Calculated properties

When the Cr + Zr system (two neutral atoms in free space) (lowest electronic state found, relative to the separated-atom limit) is calculated with scalar-relativistic MP2 (remark: not checked against measurements; far from CCSD(T), as second order isn't enough), the interatomic potential energy U(r) at r = 1.2 Å is 29.46 eV, the interatomic potential energy U(r) at r = 1.3 Å is 13.23 eV, the interatomic potential energy U(r) at r = 1.4 Å is 2.888 eV, the interatomic potential energy U(r) at r = 1.5 Å is -3.566 eV, the interatomic potential energy U(r) at r = 1.8 Å is -2.074 eV and the interatomic potential energy U(r) at r = 2 Å is 0.440 eV. We ran scalar-relativistic Hartree-Fock on the As + Ir system (two neutral atoms in free space) (lowest electronic state found, relative to the separated-atom limit) (remark: not checked against measurements; lacks spin-orbit coupling, which matters here) and found that its interatomic potential energy U(r) at r = 1 Å is 202.0 eV, its interatomic potential energy U(r) at r = 1.1 Å is 127.9 eV, its interatomic potential energy U(r) at r = 1.2 Å is 80.54 eV, its interatomic potential energy U(r) at r = 1.3 Å is 50.21 eV, its interatomic potential energy U(r) at r = 1.4 Å is 31.00 eV and its interatomic potential energy U(r) at r = 1.5 Å is 18.85 eV. When an isolated pair of neutral F and Nb atoms (lowest electronic state found, relative to the separate atoms) is calculated with scalar-relativistic MP2 (remark: not checked against measurements), the interatomic potential energy U(r) at r = 0.7 Å is 235.9 eV, the interatomic potential energy U(r) at r = 0.8 Å is 133.1 eV, the interatomic potential energy U(r) at r = 0.9 Å is 76.65 eV, the interatomic potential energy U(r) at r = 1 Å is 44.53 eV, the interatomic potential energy U(r) at r = 1.1 Å is 24.93 eV and the interatomic potential energy U(r) at r = 1.2 Å is 12.58 eV. When the Ar + Te system (two neutral atoms in free space) (lowest electronic state found, relative to the separated-atom limit) is calculated with scalar-relativistic PBE0 (remark: not checked against measurements), the interatomic potential energy U(r) at r = 0.6 Å is 988.2 eV, the interatomic potential energy U(r) at r = 0.7 Å is 590.9 eV, the interatomic potential energy U(r) at r = 0.8 Å is 373.1 eV, the interatomic potential energy U(r) at r = 0.9 Å is 248.1 eV, the interatomic potential energy U(r) at r = 1 Å is 169.0 eV and the interatomic potential energy U(r) at r = 1.1 Å is 116.5 eV. We ran scalar-relativistic PBE0 on the Cl + Ca system (two neutral atoms in free space) (lowest electronic state found, relative to the separated-atom limit) (remark: not checked against measurements) and found that its interatomic potential energy U(r) at r = 1 Å is 84.33 eV, its interatomic potential energy U(r) at r = 1.1 Å is 56.16 eV, its interatomic potential energy U(r) at r = 1.2 Å is 38.71 eV, its interatomic potential energy U(r) at r = 1.3 Å is 27.06 eV, its interatomic potential energy U(r) at r = 1.4 Å is 17.78 eV and its interatomic potential energy U(r) at r = 1.5 Å is 11.05 eV. When an isolated pair of neutral P and Tc atoms (lowest electronic state found, relative to the separate atoms) is calculated with scalar-relativistic r2SCAN (remark: not checked against measurements), the interatomic potential energy U(r) at r = 0.5 Å is 1203.5 eV, the interatomic potential energy U(r) at r = 0.6 Å is 689.0 eV, the interatomic potential energy U(r) at r = 0.7 Å is 421.4 eV and the interatomic potential energy U(r) at r = 0.8 Å is 265.5 eV. When the Zn + Cs system (two neutral atoms in free space) (lowest electronic state found, relative to the separated-atom limit) is calculated with scalar-relativistic LDA (remark: not checked against measurements), the interatomic potential energy U(r) at r = 0.7 Å is 767.5 eV, the interatomic potential energy U(r) at r = 0.8 Å is 462.6 eV, the interatomic potential energy U(r) at r = 0.9 Å is 280.9 eV, the interatomic potential energy U(r) at r = 1 Å is 175.0 eV, the interatomic potential energy U(r) at r = 1.1 Å is 112.8 eV and the interatomic potential energy U(r) at r = 1.2 Å is 74.83 eV. We ran scalar-relativistic Hartree-Fock on the K + Au system (two neutral atoms in free space) (lowest electronic state found, relative to the separated-atom limit) (remark: not checked against measurements) and found that its interatomic potential energy U(r) at r = 0.3 Å is 8629.9 eV, its interatomic potential energy U(r) at r = 0.35 Å is 5807.9 eV, its interatomic potential energy U(r) at r = 0.4 Å is 4017.3 eV, its interatomic potential energy U(r) at r = 0.45 Å is 2843.4 eV, its interatomic potential energy U(r) at r = 0.5 Å is 2063.5 eV and its interatomic potential energy U(r) at r = 0.6 Å is 1163.1 eV. We ran scalar-relativistic LDA on the K + Os system (two neutral atoms in free space) (lowest electronic state found, relative to the separated-atom limit) (remark: not checked against measurements) and found that its interatomic potential energy U(r) at r = 0.3 Å is 8265.7 eV, its interatomic potential energy U(r) at r = 0.35 Å is 5529.0 eV, its interatomic potential energy U(r) at r = 0.4 Å is 3807.2 eV, its interatomic potential energy U(r) at r = 0.45 Å is 2674.1 eV, its interatomic potential energy U(r) at r = 0.5 Å is 1923.4 eV and its interatomic potential energy U(r) at r = 0.6 Å is 1064.4 eV. We ran scalar-relativistic Hartree-Fock on the N + Ar system (two neutral atoms in free space) (lowest electronic state found, relative to the separated-atom limit) (remark: not checked against measurements) and found that its interatomic potential energy U(r) at r = 0.8 Å is 77.92 eV, its interatomic potential energy U(r) at r = 0.9 Å is 46.44 eV, its interatomic potential energy U(r) at r = 1 Å is 28.65 eV, its interatomic potential energy U(r) at r = 1.1 Å is 18.60 eV, its interatomic potential energy U(r) at r = 1.2 Å is 12.88 eV and its interatomic potential energy U(r) at r = 1.3 Å is 9.598 eV. We ran scalar-relativistic PBE0 on the Cl + Zr system (two neutral atoms in free space) (lowest electronic state found, relative to the separated-atom limit) (remark: not checked against measurements) and found that its interatomic potential energy U(r) at r = 0.25 Å is 7467.6 eV, its interatomic potential energy U(r) at r = 0.3 Å is 4892.6 eV, its interatomic potential energy U(r) at r = 0.35 Å is 3402.6 eV, its interatomic potential energy U(r) at r = 0.4 Å is 2437.7 eV, its interatomic potential energy U(r) at r = 0.45 Å is 1735.4 eV and its interatomic potential energy U(r) at r = 0.5 Å is 1263.8 eV. When the Mn + Ir system (two neutral atoms in free space) (lowest electronic state found, relative to the separated-atom limit) is calculated with scalar-relativistic r2SCAN (remark: not checked against measurements; lacks spin-orbit coupling, which matters here), the interatomic potential energy U(r) at r = 1.6 Å is 3.295 eV, the interatomic potential energy U(r) at r = 1.8 Å is -0.922 eV and the interatomic potential energy U(r) at r = 2 Å is -2.422 eV. When the Na + P system (two neutral atoms in free space) (lowest electronic state found, relative to the separated-atom limit) is calculated with scalar-relativistic r2SCAN (remark: not checked against measurements), the interatomic potential energy U(r) at r = 0.1 Å is 12194.7 eV, the interatomic potential energy U(r) at r = 0.125 Å is 8563.0 eV, the interatomic potential energy U(r) at r = 0.15 Å is 6321.3 eV, the interatomic potential energy U(r) at r = 0.2 Å is 3740.8 eV, the interatomic potential energy U(r) at r = 0.25 Å is 2358.0 eV and the interatomic potential energy U(r) at r = 0.3 Å is 1564.6 eV. We ran scalar-relativistic CCSD(T) on an isolated pair of neutral Te and Ba atoms (lowest electronic state found, relative to the separate atoms) (remark: not checked against measurements) and found that its interatomic potential energy U(r) at r = 1.6 Å is 40.80 eV, its interatomic potential energy U(r) at r = 1.8 Å is 20.04 eV, its interatomic potential energy U(r) at r = 2 Å is 8.830 eV, its interatomic potential energy U(r) at r = 2.2 Å is 2.494 eV, its interatomic potential energy U(r) at r = 2.4 Å is -0.808 eV and its interatomic potential energy U(r) at r = 2.6 Å is -2.382 eV. We ran scalar-relativistic LDA on the Br + Te system (two neutral atoms in free space) (lowest electronic state found, relative to the separated-atom limit) (remark: not checked against measurements) and found that its interatomic potential energy U(r) at r = 0.7 Å is 902.0 eV, its interatomic potential energy U(r) at r = 0.8 Å is 547.4 eV, its interatomic potential energy U(r) at r = 0.9 Å is 337.9 eV, its interatomic potential energy U(r) at r = 1 Å is 215.8 eV, its interatomic potential energy U(r) at r = 1.1 Å is 141.9 eV and its interatomic potential energy U(r) at r = 1.2 Å is 94.86 eV. When the Ca + Ba system (two neutral atoms in free space) (lowest electronic state found, relative to the separated-atom limit) is calculated with scalar-relativistic Hartree-Fock (remark: not checked against measurements), the interatomic potential energy U(r) at r = 0.7 Å is 645.5 eV, the interatomic potential energy U(r) at r = 0.8 Å is 420.6 eV, the interatomic potential energy U(r) at r = 0.9 Å is 288.0 eV, the interatomic potential energy U(r) at r = 1 Å is 200.5 eV, the interatomic potential energy U(r) at r = 1.1 Å is 139.0 eV and the interatomic potential energy U(r) at r = 1.2 Å is 97.50 eV. When the Ne + Ba system (two neutral atoms in free space) (lowest electronic state found, relative to the separated-atom limit) is calculated with scalar-relativistic PBE0 (remark: not checked against measurements; the basis may hold a barely bound electron too tightly), the interatomic potential energy U(r) at r = 0.35 Å is 2792.2 eV. We ran scalar-relativistic Hartree-Fock on the Ag + Hg system (two neutral atoms in free space) (lowest electronic state found, relative to the separated-atom limit) (remark: not checked against measurements) and found that its interatomic potential energy U(r) at r = 0.4 Å is 8332.0 eV, its interatomic potential energy U(r) at r = 0.45 Å is 5809.4 eV, its interatomic potential energy U(r) at r = 0.5 Å is 4180.3 eV, its interatomic potential energy U(r) at r = 0.6 Å is 2325.0 eV, its interatomic potential energy U(r) at r = 0.7 Å is 1343.6 eV and its interatomic potential energy U(r) at r = 0.8 Å is 795.1 eV. When an isolated pair of neutral Al and Sb atoms (lowest electronic state found, relative to the separate atoms) is calculated with scalar-relativistic PBE0 (remark: not checked against measurements), the interatomic potential energy U(r) at r = 2 Å is 0.285 eV, the interatomic potential energy U(r) at r = 2.2 Å is -1.205 eV and the interatomic potential energy U(r) at r = 2.4 Å is -1.762 eV. When an isolated pair of neutral Xe and Hg atoms (lowest electronic state found, relative to the separate atoms) is calculated with scalar-relativistic ωB97M-V (remark: not checked against measurements), the interatomic potential energy U(r) at r = 1.5 Å is 48.24 eV, the interatomic potential energy U(r) at r = 1.6 Å is 33.51 eV, the interatomic potential energy U(r) at r = 1.8 Å is 16.71 eV, the interatomic potential energy U(r) at r = 2 Å is 8.684 eV, the interatomic potential energy U(r) at r = 2.2 Å is 4.688 eV and the interatomic potential energy U(r) at r = 2.4 Å is 2.594 eV. When an isolated pair of neutral Fe and Y atoms (lowest electronic state found, relative to the separate atoms) is calculated with scalar-relativistic LDA (remark: not checked against measurements), the interatomic potential energy U(r) at r = 0.25 Å is 10334.6 eV, the interatomic potential energy U(r) at r = 0.3 Å is 6822.0 eV, the interatomic potential energy U(r) at r = 0.35 Å is 4522.2 eV, the interatomic potential energy U(r) at r = 0.4 Å is 3129.5 eV, the interatomic potential energy U(r) at r = 0.45 Å is 2245.3 eV and the interatomic potential energy U(r) at r = 0.5 Å is 1639.6 eV. We ran scalar-relativistic ωB97M-V on the V + Se system (two neutral atoms in free space) (lowest electronic state found, relative to the separated-atom limit) (remark: not checked against measurements) and found that its interatomic potential energy U(r) at r = 0.6 Å is 728.1 eV, its interatomic potential energy U(r) at r = 0.7 Å is 442.8 eV, its interatomic potential energy U(r) at r = 0.8 Å is 279.1 eV, its interatomic potential energy U(r) at r = 0.9 Å is 176.4 eV, its interatomic potential energy U(r) at r = 1 Å is 111.7 eV and its interatomic potential energy U(r) at r = 1.1 Å is 70.60 eV. When the Ga + Rh system (two neutral atoms in free space) (lowest electronic state found, relative to the separated-atom limit) is calculated with scalar-relativistic MP2 (remark: not checked against measurements), the interatomic potential energy U(r) at r = 1.4 Å is 18.83 eV. When an isolated neutral Ar–Ar atom pair (lowest electronic state found, relative to the separated-atom limit) is calculated with scalar-relativistic MP2 (remark: the same calculation in r2SCAN missed its lab check on noble gases' repulsion below 80 eV), the interatomic potential energy U(r) at r = 2 Å is 4.446 eV, the interatomic potential energy U(r) at r = 2.2 Å is 2.229 eV, the interatomic potential energy U(r) at r = 2.4 Å is 1.077 eV, the interatomic potential energy U(r) at r = 2.6 Å is 0.497 eV, the interatomic potential energy U(r) at r = 2.8 Å is 0.214 eV and the interatomic potential energy U(r) at r = 3 Å is 0.080 eV. When the Pd + Pb system (two neutral atoms in free space) (lowest electronic state found, relative to the separated-atom limit) is calculated with scalar-relativistic MP2 (remark: not checked against measurements), the interatomic potential energy U(r) at r = 0.7 Å is 1367.3 eV, the interatomic potential energy U(r) at r = 0.8 Å is 810.5 eV, the interatomic potential energy U(r) at r = 0.9 Å is 499.5 eV, the interatomic potential energy U(r) at r = 1 Å is 318.0 eV and the interatomic potential energy U(r) at r = 1.1 Å is 205.8 eV. When the H + Ar system (two neutral atoms in free space) (lowest electronic state found, relative to the separated-atom limit) is calculated with scalar-relativistic PBE0 (remark: not checked against measurements), the interatomic potential energy U(r) at r = 0.05 Å is 3727.0 eV, the interatomic potential energy U(r) at r = 0.07 Å is 2390.8 eV, the interatomic potential energy U(r) at r = 0.1 Å is 1433.3 eV, the interatomic potential energy U(r) at r = 0.125 Å is 1013.9 eV, the interatomic potential energy U(r) at r = 0.15 Å is 753.6 eV and the interatomic potential energy U(r) at r = 0.2 Å is 463.1 eV. When the He + Cu system (two neutral atoms in free space) (lowest electronic state found, relative to the separated-atom limit) is calculated with scalar-relativistic ωB97M-V (remark: not checked against measurements), the interatomic potential energy U(r) at r = 0.05 Å is 11416.4 eV, the interatomic potential energy U(r) at r = 0.07 Å is 7174.8 eV, the interatomic potential energy U(r) at r = 0.1 Å is 4216.3 eV, the interatomic potential energy U(r) at r = 0.125 Å is 2954.9 eV, the interatomic potential energy U(r) at r = 0.15 Å is 2168.8 eV and the interatomic potential energy U(r) at r = 0.2 Å is 1258.9 eV. When the Mg + Sc system (two neutral atoms in free space) (lowest electronic state found, relative to the separated-atom limit) is calculated with scalar-relativistic r2SCAN (remark: not checked against measurements), the interatomic potential energy U(r) at r = 0.45 Å is 813.8 eV, the interatomic potential energy U(r) at r = 0.5 Å is 596.7 eV, the interatomic potential energy U(r) at r = 0.6 Å is 343.8 eV, the interatomic potential energy U(r) at r = 0.7 Å is 216.5 eV, the interatomic potential energy U(r) at r = 0.8 Å is 146.6 eV and the interatomic potential energy U(r) at r = 0.9 Å is 102.7 eV. We ran scalar-relativistic ωB97M-V on an isolated neutral Fe–Fe atom pair (lowest electronic state found, relative to the separated-atom limit) (remark: not checked against measurements) and found that its interatomic potential energy U(r) at r = 0.6 Å is 561.5 eV, its interatomic potential energy U(r) at r = 0.7 Å is 303.2 eV, its interatomic potential energy U(r) at r = 0.8 Å is 172.9 eV, its interatomic potential energy U(r) at r = 0.9 Å is 100.2 eV, its interatomic potential energy U(r) at r = 1 Å is 57.59 eV and its interatomic potential energy U(r) at r = 1.1 Å is 32.95 eV. We ran scalar-relativistic r2SCAN on an isolated pair of neutral Sb and Xe atoms (lowest electronic state found, relative to the separate atoms) (remark: not checked against measurements) and found that its interatomic potential energy U(r) at r = 1.4 Å is 72.37 eV, its interatomic potential energy U(r) at r = 1.5 Å is 51.47 eV, its interatomic potential energy U(r) at r = 1.6 Å is 36.67 eV, its interatomic potential energy U(r) at r = 1.8 Å is 18.57 eV, its interatomic potential energy U(r) at r = 2 Å is 9.421 eV and its interatomic potential energy U(r) at r = 2.2 Å is 4.912 eV. When the Ti + Ag system (two neutral atoms in free space) (lowest electronic state found, relative to the separated-atom limit) is calculated with scalar-relativistic ωB97M-V (remark: not checked against measurements), the interatomic potential energy U(r) at r = 1.2 Å is 52.50 eV, the interatomic potential energy U(r) at r = 1.3 Å is 34.10 eV, the interatomic potential energy U(r) at r = 1.4 Å is 22.26 eV, the interatomic potential energy U(r) at r = 1.5 Å is 14.56 eV, the interatomic potential energy U(r) at r = 1.6 Å is 9.586 eV and the interatomic potential energy U(r) at r = 1.8 Å is 3.921 eV. When the B + Ga system (two neutral atoms in free space) (lowest electronic state found, relative to the separated-atom limit) is calculated with scalar-relativistic Hartree-Fock (remark: not checked against measurements), the interatomic potential energy U(r) at r = 1.4 Å is 4.910 eV, the interatomic potential energy U(r) at r = 1.5 Å is 2.493 eV, the interatomic potential energy U(r) at r = 1.6 Å is 0.924 eV and the interatomic potential energy U(r) at r = 1.8 Å is -0.585 eV.